Computed values

formula, system, functional, remark, "ZPE correction to the solution energy at the lowest-energy site, relative to gaseous F2 [eV]"
additional F atom in a-Ru80P20, mean across supercells, DFT (r2SCAN), "not checked against measurements; a most stable site has a host atom moved to another place, and a lower one may have been missed; a learned potential made the glass", 0.02
additional F atom in a-Ti47N33O20, mean across supercells, DFT (r2SCAN), "not checked against measurements; a site's energy may be too low, if the glass itself settled; a most stable site has a host atom moved to another place, and a lower one may have been missed; the glass itself settled at a site, which makes this unsure; a cell of the glass isn't fully settled; a learned potential made the glass", 0.02